At the LAK on r2SCAN geometries level, a Zn atom (bonded to 4 O; 2.90 Å from the defect) at interstitial H (charge +1; as a hydroxyl; nearest metals Ga at 2.5 Å, In at 2.7 Å, Zn at 2.7 Å, Zn at 2.7 Å and Zn at 2.9 Å) in amorphous In-Ga-Zn oxide (In:Ga:Zn = 1:1:2) (remark: such values missed their lab check; a learned potential made the glass) shows an electric quadrupole interaction constant C_Q(⁶⁷Zn) of 28.4 MHz.
At the HSE06 on r2SCAN geometries level, a Zn atom (bonded to 4 O and 1 H; to 4 O without the defect; 1.73 Å from the defect) at two interstitial H from a split H2 (charge 0; as one H on metal and a hydroxyl; the metals nearest to either H are Zn at 1.6 Å, Zn at 1.7 Å, Zn at 2.5 Å, Zn at 2.5 Å and In at 2.7 Å) in amorphous InZnO_x (In/Zn = 1/3) (remark: such values missed their lab check; a learned potential made the glass; includes a lasting rearrangement of the glass) shows an electric quadrupole interaction constant C_Q(⁶⁷Zn) of -20.8 MHz.
At the LAK on r2SCAN geometries level, a Zn atom (with a share of the trapped electrons; neighbours O at 1.94, 1.96 and 2.13 Å; nearest metal Zn at 2.53 Å; 1.61 Å from the defect) at an O vacancy (charge 0; the missing O was bonded to 1 In and 2 Zn; nearest metals Zn at 1.6 Å, Zn at 1.7 Å, In at 1.8 Å, Zn at 2.8 Å and In at 3.0 Å) in amorphous indium gallium zinc oxide with an atomic ratio of In:Ga:Zn = 1:1:4 (remark: such values missed their lab check; a learned potential made the glass) shows an electric quadrupole interaction constant C_Q(⁶⁷Zn) of 14.7 MHz and an EFG tensor asymmetry of 0.40.
At the r2SCAN level, a Zn atom (neighbours O at 1.98 and 2.10 Å; H at 1.56 Å; nearest metal Zn at 2.71 Å; 1.56 Å from the defect) at an O vacancy with one H 2.6 Å away (charge -1; as H on metal; the missing O was bonded to 4 Zn; the metals nearest to the vacant site are Zn at 1.5 Å, Zn at 1.6 Å, Zn at 1.8 Å, Zn at 2.1 Å and Zn at 3.5 Å) in amorphous Ga-Zn oxide (Ga:Zn = 1:2) (remark: such values missed their lab check; a learned potential made the glass; metals trap two of the electrons, and in HSE06 such forms are almost never as stable as charge +1; the sign means little, as η is near 1) shows an electric quadrupole interaction constant C_Q(⁶⁷Zn) of 31.6 MHz and an EFG tensor asymmetry of 0.97.